Computed values

- diamond cubic silicon in Fd-3m, zinc–zinc defect pair (Zn_Si–Zn_Si), charge -1, spin 1/2, about C2h symmetry, nucleus: Si with 4 Si at 2.34 to 2.36 Å, 3.8 Å from the atom with the most spin, mean of 4 alike: HSE06 hybrid DFT (remark: probably depends on the cell's size; the isotropic part lacks core polarization) isotropic part of the ²⁹Si hyperfine tensor -3.52 MHz, anisotropic ²⁹Si hyperfine constant b (A∥ = a + 2b) -1.84 MHz